AM05 gives Pt$_{5}$NiTi in #123 an average DOS within approximately ±0.2 eV of the Fermi level of 1.498 states/eV per atom, a spin polarisation in the vicinity of the Fermi level of -17.85 % and a largest single-site spin moment (m$_{max}$) of 0.557 μ_B.